First-principles data

MACE-MPA-0 (machine-learned potential) predicts that As2B5Bi2Sb (No. 160) (biaxially strained by -1% in the (0001) plane) has a volume of 17.1 Å³ per atom. HSE06 hybrid DFT predicts that Hg2SSe4Zn3 (No. 160) (+3.6% (11-20) biaxial strain, out-of-plane dimension fixed) has a calculated smallest direct gap of 0.529 eV, an energy relative to the unstrained cell of 25.64 meV/atom and a mean in-plane stress, positive in tension of 4.242 GPa. optB88-vdW predicts that CoO6PbRu (No. 149) (8 GPa) (remark: doubtful) has a volume of 11.6 Å³ per atom. PET-OMAD-S (machine-learned potential) predicts that TiVC2 (P-6m2) has a shear modulus (Hill average) of 92.19 GPa, a Young's modulus (Hill average) of 242.8 GPa and a Poisson's ratio (Hill average) of 0.317. HSE06 hybrid DFT gives stannite Cu2MnSnSe4 (I-42m) (+2% biaxial strain in the (001) plane, other dimensions held) a magnetic moment of 0.62 μB per atom. r2SCAN meta-GGA predicts that BCaCuN (No. 129) has a volume of 12.3 Å³ per atom. OFR2 predicts that CsRbLi2Te2 (P4mm) has a formation energy of -1.15 eV per atom. PET-OMAD-S (machine-learned potential) gives AuIn2Zn (No. 194) a formation energy of -0.04 eV per atom. r2SCAN+D3(BJ) gives SnCl4 (I-42m) (remark: without LO-TO splitting) a highest zone-center phonon of 387 cm⁻¹. r2SCAN meta-GGA gives Ga4NbPd4Zr3 (No. 8) a mean distance from Nb to its 12 nearest neighbours of 2.942 Å and a mean distance from Zr to its 12 nearest neighbours of 2.959 Å. GGA-PBEsol gives CaMnRhSi2 (No. 119) (remark: without LO-TO splitting) a highest zone-center phonon of 365 cm⁻¹. PBEsol+U gives GeNiO6Y2 (No. 148) a volume of 10.8 Å³ per atom.